r2SCAN on r2SCAN+rVV10 geometries gives a Si atom (bonded to 4 F, and to O of the surface) of intact adsorbed SiF4 on amorphous Al2O3 with 7.2 F per nm² (coverage 0.90 per nm²) (remark: one small patch, and a learned potential made the glass; the surface is metastable, as it has a lower form; at best metastable, as a reacted form is lower; a bond of the surface opens) a Bader charge of Si (ground state) of 3.27 e, a Bader charge of Si (with the core hole, counting its charge) of 3.54 e and an adsorbate's gain of Bader electrons with the core hole (which overstates the charge transfer) of 0.32. DD-r2SCAN gives interstitial F next to interstitial O in diamond cubic Si in Fd-3m (in its lowest form at each charge) a relaxation volume (charge -1, Fermi level at the valence band top) of 14.3 Å³, a relaxation volume (charge -1, Fermi level at the conduction band bottom) of 17.1 Å³, a slope of the formation energy with tensile biaxial strain in the (001) plane (charge -1, Fermi level at the valence band top) of -112 meV/%, a slope of the formation energy with tensile strain under uniaxial stress along [110] (charge -1, Fermi level at the valence band top, minimum over orientations) of -112 meV/% and a slope of the formation energy with tensile strain under uniaxial stress along [110] (charge -1, Fermi level at the valence band top, maximum over orientations) of 7 meV/%. HISS gives a Ta interstitial (Ta_i) in 4H-CSi in #186 (total spin moment of 0 μB in the +1 charge state and 1 μB in the 0 charge state) (remark: a lower electronic state was found; such values missed their lab check) a relaxation energy (charge +1, from the geometry of charge 0) of 0.57 eV, a Huang Rhys factor (charge +1, from the geometry of charge 0) of 22, an effective phonon energy (charge +1, along the +1/0 configuration coordinate) of 23 meV, a relaxation energy (charge 0, from the geometry of charge +1) of 0.49 eV, a Huang Rhys factor (charge 0, from the geometry of charge +1) of 12 and an effective phonon energy (charge 0, along the +1/0 configuration coordinate) of 34 meV. ωB97M-V/SMD//B3LYP-D4 predicts that the third intermediate in the aqueous cleavage of the Si-N bond of SiF3-N(SiH3)2 (a cluster model of silicon nitride) by H2F3⁻ (3 further explicit waters, etchant at 1 mol/L, associative path; at this point: adduct) has a Si-N Wiberg bond order (bond to the leaving group) of 0.41, an intrinsic atomic orbital charge on the central Si of 1.98 e and an intrinsic atomic orbital charge on the leaving N of -1.10 e. RPBE//rev-vdW-DF2 predicts that the reaction C2* → 2 C* on Si-terminated NiSi2(111) (remark: the surface itself rearranges; a much lower path may exist) has an activation barrier from the adsorbed reactant of 2.96 eV. ωB97X-D3(BJ) gives an intermediate along the RhCl(CO)2 + SiH2Cl2 → Rh(SiHCl2)(CO)2 + HCl silylation pathway in the gas phase (S = 0, its only reacting bonds being the original Rh–Cl and the newly formed Rh–Si) an entropy at 298 K and 1 bar relative to the separated reactants of -167.4 J/(mol K), a Rh-H distance (additional bond between the two reactants) of 1.57 Å, a Rh-H Mayer bond order (additional bond between the two reactants) of 0.75 and a total Hirshfeld charge on the first reactant's atoms of 0.11 e. RPBE//r2SCAN+rVV10 predicts that the ligand transfer F* + Sn(acac)2 → acac* + SnF(acac), which hands acac to a top Ga atom (originally bonded to 3 F and 2 O) on fluorine-passivated β-Ga2O3(010) with 11.6 fluorine atoms per nm² (cell area 1.37 nm²) (remark: not checked against measurements; the surface is metastable, as it has a lower form) has a reaction energy (from the separated reactants to the separated products) of -0.33 eV and a reaction energy (from the separated reactants to the separated products, in the surface's lowest form found) of -0.67 eV. LAK + Boltzmann transport with a constant mean free path gives CaGe2Ir2 in #139 (r2SCAN-relaxed structure) (remark: not checked against measurements) a transverse orbital magnetoresistance Δρ/ρ (averaged over three axes, with field times mean free path at 100 T nm) of 0.46 %, a transverse orbital magnetoresistance Δρ/ρ (averaged over three axes, with field times mean free path at 1000 T nm) of 16 %, a longitudinal orbital magnetoresistance Δρ/ρ (averaged over three axes, with field times mean free path at 100 T nm) of 0.17 % and a longitudinal orbital magnetoresistance Δρ/ρ (averaged over three axes, with field times mean free path at 1000 T nm) of 7.5 %. r2SCAN+rVV10 predicts that a rearranged form of bare monoclinic HfO2(001), after replacing 2.8 O per nm² by S (cell area 1.05 nm²) has a mean Bader charge before the modification (surface Hf bonded to 1 S of the added atoms) of 2.65 e, a mean Bader charge after the modification (surface Hf bonded to 1 S of the added atoms) of 2.57 e, a mean length of the intact back bonds to O before the modification (surface Hf bonded to 1 S of the added atoms) of 2.098 Å and a mean length of the intact back bonds to O after the modification (surface Hf bonded to 1 S of the added atoms) of 2.134 Å. ωB97M-V//r2SCAN+rVV10 predicts that NH3 on the α-cristobalite SiO2(101) facet with 4.9 OCH3 moieties per nm² (0.61 intact molecules per nm²) (remark: not checked against measurements; distant slab atoms move, so it may depend on the cell's size; at best metastable, as a reacted form is lower in r2SCAN+rVV10) has an adsorption energy (negative if bound) of -0.28 eV. r2SCAN+rVV10//rev-vdW-DF2 predicts that Rh(CH2CHCH2)3 on Rh(111) with 10.2 preadsorbed O atoms per nm² (A = 1.57 nm²) (remark: the same calculation in rev-vdW-DF2 missed its lab check on clean surfaces; it may split as it lands; the slab's lower magnetic state isn't used) has a change in adsorption energy from the clean surface (positive if weaker) of -0.20 eV. ωB97M(2) with measured sublimation enthalpies and rev-vdW-DF2's formation energy of the solid predicts that the reaction Ta((CH3)3CN)(N(CH3)2)3(g) + 2 SiH3CH3(g) → TaSi2(s) + CH3C(CH2)CH3(g) + 1/3 CH3CHCH2(g) + 3 CH3NCH2(g) + HCN(g) + 13/2 H2(g) (remark: the same calculation in ωB97M-V missed its lab check) has a reaction enthalpy at 298 K of 6.29 eV. PBEsol on r2SCAN geometries gives interstitial Li in amorphous Si4O5N2 (total charge +1, sample mean over the set of cells) (remark: not checked against measurements; a learned potential made the glass) a barrier to migrate 10 Å from its lowest site of 0.67 eV. r2SCAN+rVV10 gives the reaction O-H* + Ti(NMe2)4 → O-Ti(NMe2)3* + HNMe2 (first ligand exchange) on amorphous InGaZnO4 with 6.9 OH/nm² (surface supercell of 1.16 nm²) (remark: one patch of a glass that a learned potential made; other bonds change too) a Bader charge of the reacting H atom at the transition state of 0.58 e, a Bader charge of the reacting Ti atom at the transition state of 2.16 e and a Bader charge of the reacting N atom at the transition state of -1.19 e. B2GP-PLYP-D3(BJ)//ωB97X-D3(BJ) gives the gas-phase dissociation BH2(NEtMe) → BH2 + NEtMe (remark: not checked against measurements) a bond dissociation energy at 0 K of 5.55 eV. HSE06 gives a H interstitial complexed with a C atom occupying a N lattice site (H_i–C_N) in β-N4Si3 (global-minimum configuration found for each charge state) (remark: the pair may not be bound; not checked against measurements) a change in formation energy at a hydrostatic volume change of -1.5% (charge -2, Fermi level at the valence band top) of 189 meV, a change in formation energy at a hydrostatic volume change of +1.5% (charge -2, Fermi level at the valence band top) of -190 meV, a change in formation energy at -2% biaxial strain in the (001) plane (charge -2, Fermi level at the valence band top) of 408 meV, a change in formation energy at +2% biaxial strain in the (001) plane (charge -2, Fermi level at the valence band top) of -460 meV, a change in formation energy at -1% strain under uniaxial stress along [100] in the most favourable orientation (charge -2, Fermi level at the valence band top) of -21 meV and a change in formation energy at +1% strain under uniaxial stress along [100] in the most favourable orientation (charge -2, Fermi level at the valence band top) of -142 meV.